Within HSE, Al on Si's site next to O on C's site in 4H-SiC (P63mc) (4H polytype, charge 0, spin 1/2, on the hexagonal site of C and the quasi-cubic site of Si, about C1 symmetry, nucleus: C with 4 Si at 1.85 to 1.88 Å, 1.85 Å from the atom with the most spin) is found to have a carbon-13 contact hyperfine coupling of 3.87 MHz, a ¹³C anisotropic hyperfine parameter b (A∥ = a + 2b) of 3.67 MHz, a Voronoi spin population of the atom of 0.041 electrons, a N_s↑ − N_s↓ in the atom's PAW sphere of 0.001 electrons and a p-orbital spin population in the atom's PAW sphere of 0.009 electrons.
The Zn_C defect in diamond (C) (charge 0, spin 1, about C2v symmetry, nucleus: C with 4 C at 1.49 to 1.56 Å, 1.49 Å from the atom with the most spin, mean of 4 alike) was studied in r2SCAN on HSE06 geometries (remark: in a test radical the isotropic part was over 25% off the all-electron value), where its carbon-13 contact hyperfine coupling equals -7.11 MHz and its ¹³C anisotropic hyperfine parameter b (A∥ = a + 2b) equals 1.17 MHz.